1. orthorhombic Pb₂HfZrS₆ (Pmm2): PET-OMat-S (machine-learned potential) (remark: without LO-TO splitting) highest phonon wavenumber at q = 0 (without LO–TO splitting) 380 1/cm
2. monoclinic Al₁₂Sb₃PAs₈ (Cm), +0.5% equibiaxial strain in (001): PET-OMAD-S (machine-learned potential) energy relative to the unstrained structure 0.428 meV per atom, direction-averaged in-plane stress σ_ip (positive for tension) 0.558 GPa